{"compound": "tetragonal ordered In0.2Al0.8Sb", "space_group": "I-4", "method": "LDA", "volume per atom [A^3/atom]": 29.3}
{"compound": "tetragonal MgAuZn2Se4", "space_group": "I-42m", "system": "+2.4% biaxial strain parallel to (001)", "method": "r²SCAN", "wavenumber of the lowest-lying optical phonon at the Brillouin zone centre (negative if imaginary) [cm-1]": 36.02}
{"compound": "tetragonal Ag2In2SnSb", "space_group": "P-4m2", "method": "r²SCAN", "volume per atom [A^3/atom]": 25.1}
{"compound": "monoclinic Ba5Te3SSe", "space_group": "Cm", "method": "optB88-vdW", "remark": "doubtful: it includes the strain energy of another functional's geometry", "E_f [eV atom⁻¹]": -2.03}